Calculated properties

cubic zinc-blende GaN with 33.3% of the cations substituted by Lu (zero pressure, one Ga32Lu16N48 SQS) was studied in DFT (LDA) (remark: not checked against measurements), where its total energy relative to the wurtzite structure equals 57.2 meV per formula unit.
Within optB88-vdW//rev-vdW-DF2, the decomposition of surface-bound H2O to surface-bound OH and H on Ru(10-15) with 13.3 coadsorbed O atoms per nm² (1.35 nm² surface supercell) (remark: not checked against measurements; the layer rearranges into a higher form than its reference, and a lower one may exist; the search may have missed a lower arrangement of the layer) is found to have a surface reaction energy ΔE, each adsorbate in its own cell of 1.08 eV.
An In atom (neighbours O at 2.06, 2.09, 2.11 and 2.12 Å; nearest metal Ga at 3.12 Å; 2.24 Å from the defect) at an O vacancy (charge +1; the missing O was bonded to 3 In; nearest metals In at 2.0 Å, In at 2.2 Å, In at 2.3 Å, Ga at 3.3 Å and Ga at 3.7 Å) in a-InGaZnO4 at a low density of 4.75 g/cm³ was studied in HSE06 on r2SCAN geometries (remark: not checked against measurements; a learned potential made the glass; this method's Ga and In couplings were 30 to 70% too small in two measured radicals; the isotropic part lacks core polarization; this form is never the stable one in HSE06), where its A_iso(¹¹⁵In) equals 448 MHz, its smallest-magnitude principal value of the ¹¹⁵In hyperfine tensor equals 432 MHz, its A_mid(¹¹⁵In) (hyperfine principal value of intermediate magnitude) equals 435 MHz and its principal value of A(¹¹⁵In) with the largest magnitude equals 476 MHz.
Within rev-vdW-DF2, CH3C(C)C(CH2)CH3 adsorbed on Ru/Si-terminated CsCl-type RuSi(110) is found to have a shortest C–Si bond length between adsorbate and surface of 1.85 angstrom, a shortest C–Ru bond length between adsorbate and surface of 2.06 angstrom and a d_max(C-C) within the adsorbate of 1.51 angstrom.
Within scalar-relativistic MP2, an isolated system of one neutral barium atom and one neutral osmium atom (lowest-lying state found, measured from the free-atom dissociation limit) (remark: not checked against measurements; lacks spin-orbit coupling, which matters here; far from CCSD(T), as second order isn't enough) is found to have an interaction energy at a separation of 1.8 Å of 3.105 eV and an interaction energy at a separation of 2 Å of -1.427 eV.
Within PBEsol on rescaled r2SCAN geometries (VASP), Ar interstitial at the (111) CTB in cubic silicon (Si) [Fd-3m, No. 227] (q = 0, with respect to the lowest-energy site in the bulk) (remark: not checked against measurements) is found to have a segregation energy at a site with 6 silicon neighbours, 0.0 Å from the fault centre of -1.593 eV.
Within harmonic transition-state theory on RPBE//rev-vdW-DF2, SiH2Cl2(ads) → SiH2Cl(ads) + Cl(ads) on TiSi2(111) (C54 phase, Si termination, Si precoverage 8.8 nm⁻²) (1.36 nm² surface supercell) (remark: the reactant is unbound in this method, so this means little) is found to have a log10 of the forward rate constant in s⁻¹ at 200 °C of 1.7, a log10 of the forward rate constant in s⁻¹ at 300 °C of 3.5 and a log10 of the forward rate constant in s⁻¹ at 400 °C of 4.7.
the reactant complex of the gas-phase abstraction Ni(dmap)2 + OH → Ni(CH3N(CH3)CHCH(CH3)O)(dmap) + H2O (doublet; dmap: 1-dimethylamino-2-propoxide) was studied in PW6B95-D3(BJ)//ωB97X-D3(BJ) (remark: not checked against measurements), where its H_rel (298 K, separated reactants as zero) equals -140.2 kJ mol⁻¹.